Simulation summary

| Crystal | Space group | System | Method | Remark | Result |
|---|---|---|---|---|---|
| CoIrGeSi | Pmn21, No. 31 | - | r²SCAN | - | density of states within about 0.2 eV of the Fermi level 0.504 states/eV per atom |
| Ru2Ni2SrBaGe4 | C222, No. 21 | - | GGA-PBEsol | - | density of states within about 0.2 eV of the Fermi level 0.402 states/eV per atom; shear modulus (Hill average) 46.67 GPa; Young's modulus (Hill average) 116.0 GPa; Poisson's ratio (Hill average) 0.243; longitudinal speed of sound in a polycrystal 4.335 km/s; transverse speed of sound in a polycrystal 2.526 km/s |
| Al2PAs | R-3m | - | rVV10 | - | density of states within about 0.2 eV of the Fermi level 0.331 states/eV per atom |
| Au5Sr | F-43m, No. 216 | - | GGA-PBEsol | doubtful | density of states within about 0.2 eV of the Fermi level 0.348 states/eV per atom |
| Zn2Cu2MgSr | P-3m1, No. 164 | - | DFT-LDA | - | density of states within about 0.2 eV of the Fermi level 0.441 states/eV per atom |
| Cu2PtCa | R3m, No. 160 | at the lattice parameters of CaNiCu2 | r²SCAN | - | density of states within about 0.2 eV of the Fermi level 0.373 states/eV per atom; mean Fermi velocity 6.184 10⁵ m/s |
| AuPtCaSr | F-43m, No. 216 | - | DFT-LDA | - | density of states within about 0.2 eV of the Fermi level 0.492 states/eV per atom; mean Fermi velocity 6.729 10⁵ m/s |
| Mo5Ta4 | P-3m1, No. 164 | - | GGA-PBEsol | - | density of states within about 0.2 eV of the Fermi level 0.547 states/eV per atom |
| Pd2LaCaAs2 | P-3m1, No. 164 | +1.2% axial strain in the [11-20] direction | r2SCAN+D3(BJ) | - | density of states within about 0.2 eV of the Fermi level 0.270 states/eV per atom; energy relative to the unstrained cell 0.837 meV/atom; uniaxial stress, positive in tension 1.232 GPa |
| Sn2Cu | Fm-3m, No. 225 | - | r2SCAN+rVV10 | doubtful | density of states within about 0.2 eV of the Fermi level 0.447 states/eV per atom; mean Fermi velocity 10.87 10⁵ m/s |
| NbHfC2 | R-3m, No. 166 | - | HSEsol | - | density of states within about 0.2 eV of the Fermi level 0.268 states/eV per atom; mean Fermi velocity 7.557 10⁵ m/s |
| Ni2LaPC | Cmcm, No. 63 | at the lattice parameters of LaNi2PN | optPBE-vdW | - | density of states within about 0.2 eV of the Fermi level 0.763 states/eV per atom |